Simulation summary

Calculations on the loss of one H atom from adsorbed CH$_3$OH to the Mo(110) surface, leaving CH$_3$O* and H*, at a C$_6$H$_6$ precoverage of 1.7 per nm² (simulation cell of 1.75 nm² in the surface plane) with r2SCAN+rVV10//rev-vdW-DF2 (remark: the same calculation in rev-vdW-DF2 missed its lab check on clean surfaces' barriers; the clean surface's cell may differ in width) yield an energy of the transition state less that on the clean surface, both relative to the gas of 0.16 eV.